Computed values

Fe<sub>2</sub>As (Pbcm); DFT-r2SCAN; largest atomic moment: 2.81 μB; magnetisation: 0.00 T; size of the spin polarisation at Fermi level: 0.0 %; lead of parallel spins over the best other order: -44 meV per magnetic atom [measured: Fe2As (Cu2Sb type, P4/nmm): ordered moment 2.05 μB (for Fe, site M(II))]